- ThNi5 (10-11) (P6/mmm): r²SCAN surface energy per unit area 2.19 J m-2
- ZrAl2Ge (I-4m2): r²SCAN computed E_gap 0.00 eV
- ordered Hf0.5Zr1.5Se3 (0 1 0) (C2/m): r²SCAN workfunction 4.17 eV
- PrTiGe (P4/nmm): LDA ΔE_f -0.65 eV/atom
- MoCoP (Pnma): r²SCAN V/N 11.9 A^3/atom
- YCu4Al2 (I4/mmm): r²SCAN bulk modulus K 120 GPa
- Ti6AuIn (Pm-3): PBEsol with the coupling to phonons Sommerfeld constant γ 37.30 mJ/(mol K²)
- Ti4NiBi2 (I4/mcm): r²SCAN maximum local magnetic moment 0.47 μB, μ_0M 0.00 T, absolute DOS spin polarization at E_F 0.00 %, magnetic energy difference ΔE = E_other − E_FM (lowest-energy other order) -18 meV per magnetic atom
- Li3Ni5O10 (P1), double counting: following, kelvin: 600: PBEsol+DMFT at 600 K spectral weight on magnetic ions normalised to the total at the poorer edge of the DMFT energy gap, assigned 0 if there is no gap or a broad band sets it 9 %
- half-Heusler MgCuSb (2 1 0) (F-43m): r²SCAN surface energy per unit area 0.88 J m-2
- Rb3AsS4 (I-43m): r²SCAN ρ 2.99 g cm⁻³, decomposition energy (negative if stable) 48 meV atom⁻¹, cohesive energy 3.12 eV/atom
- Mg4Pt2Ag (R-3m): r²SCAN bulk modulus K 88 GPa